Computed values

Crystal  Symmetry  System  Functional  Remark  Result
gaseous MoOF3  -  name: trifluorooxomolybdenum  ωB97M-V//ωB97X-D3(BJ)  -  energy change of the cation on relaxation from the neutral geometry -0.74 eV; change in anion energy upon geometry optimization from the neutral structure -0.85 eV
amorphous oxide of In and Ga in the atomic ratio 3:1  -  O atom (bonded to 2 In and 1 Ga; 1.65 Å from the defect) at interstitial H (charge -1; as a hydroxyl; nearest metals In at 2.6 Å, In at 2.6 Å, In at 2.7 Å, Ga at 2.8 Å and Ga at 2.9 Å)  LAK on r²SCAN geometries  such values missed their lab check; a learned potential made the glass; it may ionize in a larger cell; metals trap two of the electrons, and in HSE06 such forms are almost never as stable as charge +1  C_Q(¹⁷O) 3.17 MHz
Cu (single atom) / free-standing pristine 1L GaSe  -  -  HSE06+rVV10 on r²SCAN+rVV10 geometries  not checked against measurements  activation energy for penetration of the sheet from its lowest-energy site 1.06 eV
low-density amorphous InGaZnO4 (5.53 g/cm³)  -  O atom (bonded to 2 In and 2 Ga; 3.94 Å from the defect) at an O vacancy holding one H (charge -1; as H on metal; the missing O was bonded to 1 In and 2 Zn; nearest metals Zn at 1.2 Å, In at 1.9 Å, Zn at 2.1 Å, Ga at 3.1 Å and Zn at 3.7 Å)  HSE06 on r²SCAN geometries  such values missed their lab check; a learned potential made the glass; metals trap two of the electrons, and in HSE06 such forms are almost never as stable as charge +1; includes a lasting rearrangement of the glass  C_Q(¹⁷O) -2.53 MHz
Ni + Pt system (two neutral atoms in free space)  -  lowest-energy electronic state found  scalar-relativistic r²SCAN  -  energy gap between the two lowest electronic configurations found at 1.2 Å 0.11 eV; energy gap between the two lowest electronic configurations found at 1.3 Å 0.23 eV; energy gap between the two lowest electronic configurations found at 1.4 Å 0.31 eV; energy gap between the two lowest electronic configurations found at 1.5 Å 0.12 eV; energy gap between the two lowest electronic configurations found at 1.6 Å 0.02 eV; energy gap between the two lowest electronic configurations found at 1.8 Å 0.07 eV
non-crystalline In–Ga–Zn oxide with [In]:[Ga]:[Zn] = 2:2:1  -  O atom (bonded to 1 In, 1 Ga and 1 Zn at 1.81 to 2.04 Å), pristine, quenched model 5  LAK on r²SCAN geometries  such values missed their lab check; a learned potential made the glass  C_Q(¹⁷O) 5.90 MHz
the reaction Rh(CH2CHCHCH2)(Cp)* + O* → Rh(Cp)* + CH2CHCHCH2O* on Rh(211)  -  -  rev-vdW-DF2  this method puts whole depositions too far uphill  ΔE_rxn (species adsorbed separately) -0.62 eV
an isolated pair of neutral Sn and Os atoms  -  lowest electronic state found, relative to the separate atoms  scalar-relativistic Hartree-Fock  not checked against measurements; lacks spin-orbit coupling, which matters here  pair interaction energy at an interatomic distance of 1.1 Å 195.1 eV; pair interaction energy at an interatomic distance of 1.2 Å 128.5 eV; pair interaction energy at an interatomic distance of 1.3 Å 85.33 eV; pair interaction energy at an interatomic distance of 1.4 Å 57.28 eV; pair interaction energy at an interatomic distance of 1.5 Å 38.50 eV; pair interaction energy at an interatomic distance of 1.6 Å 25.51 eV
vacuum-separated HfO2 (110) slab containing 6 cation planes and constructed from the tetragonal structure (space group P42/nmc)  -  each surface loses 1 O per 26 Å² cell and gains 2 Cl per O lost, hkl referred to a 3.6 × 3.6 × 5.2 Å cell  LDA on r²SCAN+rVV10 geometries  not checked against measurements; the film left that phase as it relaxed, and what it became depends on the search; the bare film was held to its symmetry  surface reaction energy for HCl on the bare film, per O swapped for 2 Cl with H2O eliminated (negative if downhill) -2.415 eV
gaseous NHBr⁺  -  triplet, cation of: bromohydridonitrogen  B2GP-PLYP-D3(BJ)//ωB97X-D3(BJ)  the singlet is spin-contaminated, so the true gap may differ much; a ground state's spin is unsure  singlet–triplet splitting ΔE_ST (singlet minus triplet, no ZPE) 0.07 eV
clean Si(001)-2×1 with one As atom at the nearest top-layer site of the same type, not bonded to the site  -  reaction PH3(g) → PH2* + H* (dissociative adsorption) at the two atoms of one dimer (bare Si and bare Si), lateral cell area of 2.36 nm²  transition-state theory on RPBE//r²SCAN+rVV10  r2SCAN+rVV10 missed its lab check on barriers; the adsorbed state is at another site  log10 k (s⁻¹) for barrier crossing from the adsorbed state, 400 °C 7.8; log10 k (s⁻¹) for barrier crossing from the adsorbed state, 600 °C 8.9; log10 k (s⁻¹) for barrier crossing from the adsorbed state, 800 °C 9.6; log10 k (s⁻¹) for barrier crossing from the adsorbed state, 1000 °C 10.0
cubic AlPt  P2_13, No. 198  freestanding 1.18-nm-diameter nanowire oriented along the [111] direction, 64 atoms per unit cell, composition Al32Pt32, T = 300 K, transport along the wire axis  PBEsol + non-self-consistent spin-orbit coupling on rescaled r²SCAN geometries  not checked against measurements; the k-mesh may miscount a channel  ballistic Landauer conductance at μ − E_F = -0.2 eV 2.91 G₀; ballistic Landauer conductance at μ − E_F = -0.1 eV 2.72 G₀; ballistic Landauer conductance at μ − E_F = +0.1 eV 2.42 G₀; ballistic Landauer conductance at μ − E_F = +0.2 eV 2.46 G₀
beta-Si3N4  -  diffusion of interstitial Be, path: the lowest for long-range travel along one line, charge +2  DFT-HSE06  a rival form or path lies close; not checked against measurements  ΔV_m (> 0 if the migration barrier rises under compression) -3.6 Å3; dE_m/dε for in-plane biaxial strain, (001) plane (ε > 0 in tension) 53 meV/%; minimum strain derivative of the migration barrier over orientations, uniaxial stress along [100] (tensile strain positive) -30 meV/%; highest change in migration barrier per unit tensile strain over all orientations, uniaxial stress along [100] 82 meV/%
[Zn(C5H8NO2)(H2O)4]⁺ in aqueous solution  -  octahedral, singlet, ligand bound by 1 amine N and 1 carboxyl O; ligand, in any protonation state: L-prolinate  ωB97M-V/SMD//B3LYP-D4 with no outer waters  -  Wiberg bond order of the Zn–O(carboxyl) bond 0.13; WBI(Zn–N_amine) 0.16; lowest Zn–OH2 Wiberg bond index 0.09; highest Wiberg bond index (WBI) between Zn and a coordinated water molecule 0.11
SiH3Cl on the Si-terminated PtSi(011) surface (axes b < a < c)  -  -  optB88-vdW//rev-vdW-DF2  the same calculation in rev-vdW-DF2 missed its lab check on binding energies  adsorption Gibbs free energy ΔG_ads(T, p) at T = 200 °C and p = 10 Pa, harmonic approximation 0.68 eV; adsorption Gibbs free energy ΔG_ads(T, p) at T = 300 °C and p = 10 Pa, harmonic approximation 0.89 eV; adsorption Gibbs free energy ΔG_ads(T, p) at T = 400 °C and p = 10 Pa, harmonic approximation 1.10 eV
H-elimination step cyclo[C(CH2CH3)CH2CH2CH2CH]* → cyclo[C(CH2CH3)CH2CH2CHCH]* + H* on a NiSi(111) slab with Ni/Si termination  -  -  harmonic transition-state theory on optB88-vdW//rev-vdW-DF2  the same calculation in rev-vdW-DF2 missed its lab check on barriers  lg(k_fwd/s⁻¹) at 200 °C 1.6; lg(k_fwd/s⁻¹) at 300 °C 3.7; lg(k_fwd/s⁻¹) at 400 °C 5.2; log10 of the reverse rate constant in s⁻¹ at 300 °C, per site at unit coverages -2.2; log10 of the reactive sticking probability at 300 °C -0.8
amorphous oxide of Ga and Zn in the atomic ratio 1:5  -  Zn atom (bonded to 4 O; 2.62 Å from the defect) at interstitial H (charge +1; as a hydroxyl; nearest metals Zn at 2.4 Å, Zn at 2.5 Å, Zn at 2.5 Å, Zn at 2.6 Å and Zn at 2.6 Å)  DFT-r2SCAN  such values missed their lab check; a learned potential made the glass  ⁶⁷Zn C_Q 28.5 MHz; EFG tensor asymmetry 0.22
cubic AlNi  Pm-3m, No. 221  suspended (110)-oriented film, 0.61 nm in thickness,, slab of 3 atomic layers, ordered O adlayer (8.6 atoms/nm²) on the top surface, 300 K, transport along [001]  RPBE on rescaled r²SCAN geometries  not checked against measurements  ballistic conductance divided by width (G_b/W) 6.44 G₀/nm; specific ballistic conductance G_b/A 0.807 ×10¹⁵ S/m²; per-area ballistic conductance ratio (G/A)/(G/A)_bulk 0.836; conductivity relative to bulk at the same constant relaxation time 0.522; ballistic conductance relative to the clean film along the same crystal direction 0.698
Si–N bond-breaking reaction between H3PO4 and Si(NH2)3-NHSi(NH2)3 (silicon nitride in the cluster approximation) under aqueous conditions  -  3 additional explicit water molecules, 1 M etchant, associative mechanism  PBE0-D3(BJ)/SMD//B3LYP-D4  this method missed its lab check; probably overstates the barrier, as another protonated group would leave first; ωB97M-V's Si-N barriers are far below those from measured etch rates  Gibbs free energy barrier at 25 °C (largest rise from the reactants or any preceding minimum) 26.4 kJ mol⁻¹; base-10 logarithm of the per-bond Eyring rate in s⁻¹ at 25 °C and an etchant concentration of 1 mol L⁻¹ 8.2
cubic LiAl3  Pm-3m, No. 221  Al_i defect  PBEsol + transition-state theory with r²SCAN vibrations  the same calculation in r2SCAN missed its lab check on diffusion in compounds; its lowest form is Al on Li's site plus Li interstitial; the barrier is too low for transition-state theory; an unusually small prefactor, for which the harmonic approximation is untested  log10 of the defect diffusion coefficient in cm²/s at 300 °C -4.2
methylated a-SiO2 representing SiOCH, with surface densities of 2.8 nm⁻² for Si-CH3 and 1.4 nm⁻² for OH  -  reaction Ru(acac)2(CO)2 → Ru(acac)2(CO)* + CO (Ru(acac)2(CO)2 = bis(acetylacetonato)dicarbonylruthenium), slab cell with a surface area of 1.45 nm²  rev-vdW-DF2//r²SCAN+rVV10  not checked against measurements; one patch of a glass that a learned potential made; the slab may have a lower form  ΔE_rxn (separated reactants → adsorbed products) 0.59 eV; reaction energy including product desorption, relative to the separated reactants 0.81 eV; by-product desorption energy 0.22 eV
wurtzite-structure Al0.67Sc0.33N with 12.5% of its cation sites occupied by La  -  zero stress, one Al26Sc16La6N48 special quasirandom structure (SQS)  DFT (LDA)  the same calculation in r2SCAN+rVV10 missed its lab check  electronic dielectric constant in the basal plane 6.16; ε∞ (E ∥ c) 6.35
diamond cubic Si  Fd-3m, No. 227  Na_i defect, charge state +1, free-carrier scattering neglected, defect concentration 1 × 10²⁰ cm⁻³, T = 300 K, RTA  HSE06 (partly with r²SCAN force constants) + T-matrix and Boltzmann transport  the same calculation in r2SCAN missed its lab check on dopants that give free carriers  frequency below which phonons carry 50% of the heat 1.9 THz; MFP at the 50% point of the phonon thermal conductivity accumulation function 1300 nm
bare RuAl (110) substrate  -  C atom (bonded to 3 H and Zn; one of 2 alike) of intact adsorbed ZnMe2, surface concentration Γ = 1.00 nm⁻²  r²SCAN on r²SCAN+rVV10 geometries  at best metastable, as a reacted form is lower  ground-state q_Bader(C) -0.41 e; Q_Bader of C (final state, incl. core-hole charge) -1.21 e; Bader electrons gained by the adsorbate upon core-hole creation (overestimates the charge transfer) 0.54
cubic CoSi2  Fm-3m, No. 225  suspended (111)-oriented film, 1.23 nm in thickness,, 12-atomic-layer slab, Si-terminated on both sides, unrelaxed spacing of 0.77 Å to the subsurface Co layer, ordered N adlayer of 8.2 atoms/nm² on the top surface  DFT-r2SCAN  the adsorbed layer is unstable against desorbing as molecules  DOS at E_F per conductor atom 0.461 states/(eV atom)
surface reaction CHCHCC_ads → C2H2_ads + C2_ads over Mo(111)  -  -  harmonic transition-state theory on r²SCAN+rVV10//rev-vdW-DF2  the same calculation in rev-vdW-DF2 missed its lab check on barriers  lg(k_fwd/s⁻¹) at 200 °C 7.5; lg(k_fwd/s⁻¹) at 300 °C 8.5; lg(k_fwd/s⁻¹) at 400 °C 9.2; log10 of the reverse rate constant in s⁻¹ at 300 °C, per site at unit coverages 0.9
reaction of adsorbed ScCp2Cl with adsorbed AlH3 to give adsorbed ScCp2 and adsorbed AlH3Cl on the Al/Sc-terminated (111) surface of Al3Sc  -  -  RPBE//rev-vdW-DF2  a lower path, on which other bonds change too, may exist; only an estimate, as no saddle converged  activation energy relative to the separately adsorbed reactants 1.02 eV
the gas-phase reaction Hf(NMe2)4(OMe2) → Hf(NMe2)4 + Me2O  -  -  PBE0-D3(BJ)  not checked against measurements  reaction enthalpy for bond cleavage at 298 K 35.5 kJ mol⁻¹; reaction entropy at a temperature of 298 K and a pressure of 1 bar 184 J/(mol K)
tetragonal Ta2Si  I4/mcm, No. 140  substitutional Ta on the Si sublattice paired with a single Si vacancy  PBEsol + transition-state theory with r²SCAN vibrations  the same calculation in r2SCAN missed its lab check on diffusion in compounds  log10 D_d ∥ c (defect diffusivity in cm²/s, T = 300 °C) -21.3
bare TiN (100) substrate  -  C atom (bonded to H and 2 C; one of 3 alike) of intact adsorbed Pt(MeCp)Me3, surface concentration Γ = 0.86 nm⁻²  r²SCAN+rVV10  partly dissociated, with a bond stretched by over 18%  d(C–H) 1.09 Å; d_min(C–C) 1.37 Å; maximum bond distance r_max(C–C) 1.45 Å; z coordinate relative to the highest non-hydrogen atom of the slab without adsorbate 2.8 Å
(100)-(2×1) Si0.5Ge0.5 with one F on each dimer atom  -  etch step (*Ge)2(*GeF)SiF + HF(g) → (*Ge)2SiF2 + *GeHF (HF breaking the Si-Ge dimer bond), initial Si site coordination: 1 F at 1.59 Å + 3 Ge at 2.38/2.39/2.46 Å, A_cell = 1.22 nm²  HSE06-D3(BJ)//r²SCAN+rVV10  not checked against measurements; one random arrangement of the alloy  adsorption energy of the unreacted molecule (negative = exothermic) -0.33 eV; ΔE from the separated reactants to the product -1.46 eV
Σ9 (552)/(-1-12)[1-10] asymmetric tilt grain boundary in CsCl-type RhAl  -  -  DFT-r2SCAN  -  smallest distance between two Al atoms 2.63 Å; minimum Al–Rh separation 2.29 Å; smallest distance between two Rh atoms 2.75 Å